First-principles data

At the LAK on r2SCAN geometries level, an In atom (neighbours O at 2.02, 2.11, 2.11, 2.18 and 2.34 Å; nearest metal Ga at 2.90 Å; 2.34 Å from the defect) at an O vacancy (charge +1; the missing O was bonded to 3 In and 1 Zn; nearest metals Zn at 1.8 Å, In at 2.0 Å, In at 2.3 Å, In at 2.5 Å and Ga at 3.6 Å) in amorphous InGaZnO4 (remark: a learned potential made the glass; this form is never the stable one in HSE06) shows a local s spin magnetization inside the PAW sphere of 0.007 electrons, an α minus β p-electron population in the atom's PAW sphere of 0.010 electrons and a nd↑ − nd↓ in the atom's PAW sphere of 0.005 electrons.